DFT results

Within LDA+U, tetragonal Cs<sub>2</sub>FeBrF<sub>6</sub> (space group #139) (spins alternating (001) planes) is found to have a highest spin moment of any atom of 4.199 μB and an E − E<sub>FM</sub> (reference started ferromagnetic) of -1.66 meV per Fe atom.
NaGdRuH6 (space group F-43m) was studied in PBEsol+U+SOC, where its highest spin moment of any atom equals 6.845 μB and its largest magnitude of the atomic orbital moment μ<sub>L</sub> equals 0.006 μB.